First-principles data

A Ga atom (neighbours O at 1.86, 1.88, 1.95, 2.01 and 2.02 Å; nearest metal Zn at 2.79 Å; 2.38 Å from the defect) at an O vacancy (charge +2; the missing O was bonded to 1 In, 2 Ga and 1 Zn; nearest metals In at 2.3 Å, Zn at 2.3 Å, Ga at 2.4 Å, Ga at 2.7 Å and Ga at 2.9 Å) in amorphous InGaZnO4 was studied in HSE06 on r2SCAN geometries (remark: such values missed their lab check; a learned potential made the glass; includes a lasting rearrangement of the glass), where its quadrupole coupling C_Q of ⁷¹Ga equals 13.7 MHz and its field-gradient asymmetry η equals 0.74.